Simulation summary

compound & system & theory & remark & result \\
\hline
clean, distorted cubic TaN(100) surface & C atom (bonded to 3 H and C; one of 3 alike) of intact adsorbed dicobalt hexacarbonyl tert-butylacetylene, coverage 0.65 per nm² & r2SCAN ΔSCF on r2SCAN+rVV10 geometries & not checked against measurements; the thin slab distorts; the surface is metastable, as it has a lower form; a lower magnetic state wasn't used; partly dissociated, with a bond stretched by over 18%; the slab is probably too thin, so it may be 0.4 eV off & initial-state part of the C 1s shift (relative to C bonded to 3 H and C in gaseous CCTBA, after adding the adsorbate-free surface's work function) -1.32 eV \\
p(2×2) asymmetric-dimer reconstruction of clean Ge(100) & C atom (bonded to 2 H, C and S) of intact adsorbed BuSH, coverage 0.78 per nm² & r2SCAN ΔSCF on r2SCAN+rVV10 geometries & not checked against measurements & initial-state part of the C 1s shift (relative to C bonded to 2 H, C and S in gaseous BuSH) 1.23 eV \\
F-terminated m-HfO$_2$($\bar{1}$11) (18.3 F nm⁻²) & C atom (bonded to 3 H and C; one of 3 alike) of intact adsorbed dicobalt hexacarbonyl tert-butylacetylene, coverage 0.76 per nm² & r2SCAN ΔSCF on r2SCAN+rVV10 geometries & not checked against measurements; the surface is metastable, as it has a lower form; a bond of the surface opens & initial-state part of the C 1s shift (relative to C bonded to 3 H and C in gaseous CCTBA) 0.78 eV \\
bare TiN(100) & C atom (bonded to H and 2 C; one of 2 alike) of intact adsorbed CoCp(CO)2, coverage 0.86 per nm² & r2SCAN ΔSCF on r2SCAN+rVV10 geometries & not checked against measurements; partly dissociated, with a bond stretched by over 18% & initial-state part of the C 1s shift (relative to C bonded to H, 2 C and Co in gaseous CoCp(CO)2, after adding the adsorbate-free surface's work function) -1.63 eV \\